gaseous IrCl(PF3), name: chloro(trifluorophosphine)iridium by ωB97M-V//ωB97X-D3(BJ) (remark: not checked against measurements; not a one-electron transition, so may not be a spectrum's first strong band) => vertical ionization energy 9.77 eV
gaseous AlMe(OtBu), name: (tert-butoxo)(methyl)aluminium by r2SCAN-D4//ωB97X-D3(BJ) (remark: not checked against measurements) => vertical ionization energy 7.08 eV, adiabatic ionization potential 6.32 eV, vertical electron affinity (VEA) 0.60 eV, adiabatic EA 0.90 eV, anion vertical detachment energy 1.13 eV
gaseous As(NMe2)3, name: tris(dimethylamino)arsine by B2GP-PLYP-D3(BJ)//ωB97X-D3(BJ) (remark: not checked against measurements) => vertical ionization energy 7.47 eV, adiabatic ionization potential 7.08 eV
gaseous TaO2Cl, name: chlorodioxotantalum by PBE0-D3(BJ)//ωB97X-D3(BJ) (remark: not checked against measurements) => vertical ionization energy 10.62 eV, adiabatic ionization potential 10.33 eV, vertical electron affinity (VEA) 2.64 eV, adiabatic EA 2.75 eV, anion vertical detachment energy 3.00 eV
gaseous Cu(nacnac)(PH3), name: (N,N'-dimethyl-2,4-pentanediiminato)(phosphine)copper by r2SCAN-D4//ωB97X-D3(BJ) (remark: not checked against measurements) => vertical ionization energy 6.32 eV, adiabatic ionization potential 6.27 eV
gaseous MoCp(allyl), name: (allyl)(cyclopentadienyl)molybdenum by r2SCAN-D4//ωB97X-D3(BJ) (remark: not checked against measurements; a ground state's spin is unsure) => vertical ionization energy 6.44 eV, adiabatic ionization potential 5.91 eV, vertical electron affinity (VEA) 0.56 eV, adiabatic EA 0.84 eV, anion vertical detachment energy 0.85 eV
gaseous Si(O)H, name: hydridooxosilicon by B2GP-PLYP-D3(BJ)//ωB97X-D3(BJ) (remark: not checked against measurements) => vertical ionization energy 9.68 eV, adiabatic ionisation energy to the rearranged cation 6.31 eV, vertical electron affinity (VEA) 1.64 eV, adiabatic EA 1.89 eV, anion vertical detachment energy 2.06 eV
gaseous SiF(NMe2)2, name: bis(dimethylamido)fluorosilicon by B2GP-PLYP-D3(BJ)//ωB97X-D3(BJ) (remark: not checked against measurements) => vertical ionization energy 7.23 eV, adiabatic ionization potential 5.77 eV, vertical electron affinity (VEA) 0.38 eV, adiabatic EA 1.22 eV, anion vertical detachment energy 1.89 eV
gaseous HfCp(OH)2, name: (cyclopentadienyl)dihydroxohafnium by ωB97M-V//ωB97X-D3(BJ) (remark: not checked against measurements) => vertical ionization energy 5.90 eV, adiabatic ionization potential 5.81 eV, adiabatic EA 0.06 eV, anion vertical detachment energy 0.61 eV
gaseous MnOF2, name: difluorooxomanganese by B2GP-PLYP-D3(BJ)//ωB97X-D3(BJ) (remark: not checked against measurements; spin-contaminated) => vertical ionization energy 11.26 eV, adiabatic ionization potential 11.07 eV, adiabatic EA 3.33 eV, anion vertical detachment energy 3.97 eV
gaseous As(vinyl), name: vinylarsenic by ωB97M-V//ωB97X-D3(BJ) (remark: not checked against measurements) => vertical ionization energy 8.26 eV, adiabatic ionization potential 8.19 eV, vertical electron affinity (VEA) 0.95 eV, adiabatic EA 1.03 eV, anion vertical detachment energy 1.04 eV
gaseous SiHMeCl2, name: dichloro(methyl)silane by CCSD(T)//ωB97X-D3(BJ) (remark: not checked against measurements) => vertical ionization energy 11.38 eV, adiabatic ionization potential 10.63 eV
gaseous B(O)Me, name: methyloxoboron by r2SCAN-D4//ωB97X-D3(BJ) (remark: not checked against measurements) => vertical ionization energy 12.35 eV, adiabatic ionization potential 11.87 eV
gaseous GaFCl2, name: dichlorofluorogallium by ωB97M-V//ωB97X-D3(BJ) => vertical ionization energy 12.34 eV
gaseous BCl, name: boron monochloride by PBE0-D3(BJ)//ωB97X-D3(BJ) => vertical ionization energy 9.92 eV, adiabatic ionization potential 9.71 eV
gaseous PO, name: phosphorus monoxide by B2GP-PLYP-D3(BJ)//ωB97X-D3(BJ) (remark: not checked against measurements) => vertical ionization energy 8.41 eV, adiabatic ionization potential 8.38 eV, vertical electron affinity (VEA) 0.93 eV, adiabatic EA 1.06 eV, anion vertical detachment energy 1.12 eV
gaseous SiF2(NH2)2, name: diaminodifluorosilane by ωB97M-V//ωB97X-D3(BJ) (remark: not checked against measurements) => vertical ionization energy 10.76 eV, adiabatic ionization potential 9.74 eV
gaseous MnMe2, name: dimethylmanganese by B2GP-PLYP-D3(BJ)//ωB97X-D3(BJ) => vertical ionization energy 8.61 eV
gaseous SnMe(OMe), name: methoxo(methyl)tin by r2SCAN-D4//ωB97X-D3(BJ) (remark: not checked against measurements) => vertical ionization energy 8.17 eV, adiabatic ionization potential 7.89 eV, vertical electron affinity (VEA) 0.62 eV, adiabatic EA 0.78 eV, anion vertical detachment energy 0.96 eV
gaseous PCl3, name: phosphorus trichloride by ωB97M-V//ωB97X-D3(BJ) => vertical ionization energy 10.42 eV
gaseous CrCl2, name: chromium dichloride by B2GP-PLYP-D3(BJ)//ωB97X-D3(BJ) (remark: not checked against measurements; spin-contaminated) => vertical ionization energy 10.20 eV
gaseous Y(SiH3)Cl2, name: dichloro(silyl)yttrium by ωB97M-V//ωB97X-D3(BJ) (remark: not checked against measurements) => vertical ionization energy 9.04 eV, adiabatic ionization potential 8.28 eV, vertical electron affinity (VEA) 1.36 eV, adiabatic EA 1.51 eV, anion vertical detachment energy 1.64 eV
gaseous SiFBr2, name: dibromofluorosilyl radical by ωB97M-V//ωB97X-D3(BJ) (remark: not checked against measurements) => vertical ionization energy 9.04 eV, vertical electron affinity (VEA) 2.08 eV, adiabatic EA 3.08 eV, anion vertical detachment energy 3.80 eV
gaseous HfO(OH)2, name: dihydroxooxohafnium by CCSD(T)//ωB97X-D3(BJ) (remark: not checked against measurements) => vertical ionization energy 10.41 eV, adiabatic ionization potential 9.27 eV, vertical electron affinity (VEA) 1.25 eV, adiabatic EA 1.42 eV, anion vertical detachment energy 1.51 eV